Computed values

compound  symmetry  case  method  remark  formation energy from the elements [eV atom⁻¹]  measured
Bi3InGa2N6  No. 156  -  DFT-PBEsol  -  0.30  -
HfTi4N5  No. 166  -  DFT-r2SCAN  -  -1.92  -
ZrSi2Nb2N5  No. 160  -  PET-OMAD-S (machine-learned potential)  -  -0.93  -
Ge2Au2Te5  P-3m1  P-3m1 order with 14% unlike pairs  DFT-r2SCAN  doubtful: it includes the strain energy of another functional's geometry  -0.02  -
Al3V3N8  P-6  -  DFT-PBEsol  doubtful  -0.96  -
CaFe2Se4  No. 141  -  MACE-MPA-0 (machine-learned potential)  doubtful: it relaxed to a cell whose proportions differ from the given one's by over 8%  -0.50  -
HgB2CSn  No. 31  -  DFT-PBEsol  -  0.62  -
Sn4As3  R-3m  -  PET-OMat-S (machine-learned potential)  -  -0.08  -
Hf2W2NbN5  No. 8  -  PET-OMat-S (machine-learned potential)  -  -0.92  -
AlGaPAs  No. 6  -  DFT (LDA)  -  -0.44  -
HfZrGe2O8  No. 47  -  MACE-MPA-0 (machine-learned potential)  -  -2.58  -
CSi2O6  No. 5  -  DFT-r2SCAN  -  -2.33  -
rock-salt GeSe  -  -  DFT-PBE  -  -0.21  GeSe (Pnma): formation enthalpy -0.261 eV/atom (298.15 K, fluorine combustion calorimetry)
4H-SiC  No. 186  -  DFT-PBE  -  -0.27  formation enthalpy -66.6 kJ/mol (4H)
La2TaNbO8  No. 5  -  LAK  doubtful: it includes the strain energy of another functional's geometry  -3.55  -
BAlPSb  No. 25  -  PBE+D3  -  0.08  -
YInO3  No. 155  -  DFT-PBE  -  -2.50  -
HfSi  No. 65  -  DFT-r2SCAN  -  -0.45  HfSi (Pnma): formation enthalpy -34 kcal/mol (298 K, listed as formation energy)
KNa2AsO4  I-42m  -  DFT-PBEsol  -  -1.75  -
Pb2ZrSiO6  No. 38  -  MACE-MPA-0 (machine-learned potential)  -  -2.39  -
Zr3RuN4  No. 187  -  PET-OMAD-S (machine-learned potential)  -  -1.15  -
CdPbSeTe  R3m  -  MACE-MPA-0 (machine-learned potential)  -  -0.44  -
CsBi2  No. 227  -  DFT-PBE  doubtful: it includes the strain energy of another functional's geometry  -0.26  -
W2MoO9  No. 164  -  r2SCAN+rVV10  doubtful: it includes the strain energy of another functional's geometry  -2.21  -